crystal & system & theory & minimum nonbonded Cl(ads)···C(surf) distance [angstrom] & largest Cl-Cl bond length change, adsorbed minus free molecule [angstrom] \\
\hline
Cl$_2$ on a free-standing graphene monolayer & coverage 0.77 per nm², intact & r²SCAN+rVV10 & 2.94 & 0.021 \\